Simulation summary

Task: estimate the HSE06 + spin-orbit coupling result for a Ga0.5625In0.4375Sb/InSb heterostructure, coherently strained to (001)-oriented In0.6875Al0.3125Sb (remark: a layer has next to no gap).
Answer: electron barrier from the first layer into the second 0.097 eV, hole barrier from the first layer into the second 0.004 eV, calculated first layer's gap 0.006 eV and calculated second layer's gap 0.107 eV

Task: estimate the HSE06 result for germanium replacing silicon at the interface between ZrSi2(010) and Si(001) (sheet concentration of 1.69×10¹⁴ atoms/cm²) (remark: the contact is strongly strained; an idealized interface; the same calculation in r2SCAN failed its lab check).
Answer: energy relative to the main interface site (in place of Si, in the interior of Si) 0.11 eV, energy relative to the main interface site (in place of Si, in the third atomic layer of Si) 0.12 eV, energy relative to the main interface site (in place of Si, in the second atomic layer of ZrSi2) 0.00 eV and energy relative to the main interface site (in place of Si, in the interior of ZrSi2) 0.00 eV

Task: estimate the r2SCAN+rVV10 with HSE06 band edges result for ThP (100) on top of rhombohedral CuAlO2 (01-12) (remark: this method failed a lab check: a barrier's change between two metals on one substrate).
Answer: electron barrier 0.82 eV and hole barrier 2.68 eV

Task: estimate the dielectric-dependent PBE0 result for the amorphous SiTiO4/3C-SiC interface (remark: a learned potential made the glass; this method failed its lab check).
Answer: calculated insulator gap 6.579 eV

Task: estimate the HSE06 result for I-42d CuInSe2(110) on I-42d ZnSnAs2(110) (remark: not checked against measurements).
Answer: valence offset (film less substrate) -0.28 eV and conduction offset (film less substrate) -0.20 eV

Q: What does r2SCAN+rVV10 give for ZnTiO3 (0001) with a RuAl (110) overlayer?
A: The spacing is 1.93 Å.

Q: What does r2SCAN+rVV10 with HSE06 band edges give for F-43m YPtSb(110) on F-43m SiGe(110)?
A: The valence offset (film less substrate) is 0.30 eV and the conduction offset (film less substrate) is -0.07 eV.

Task: estimate the r2SCAN+rVV10 result for an InGaAs2 (100) [zincblende (110)]/VFeSb (110) junction.
Answer: work of separation 2.40 J/m², shortest distance across 2.30 Å and interface dipole -0.01 eV